DFT results

We ran revTPSS on orthorhombic CuSn4 (Ccce) (remark: doubtful: it includes the strain energy of another functional's geometry) and found that its ΔHf is -0.1 eV atom⁻¹.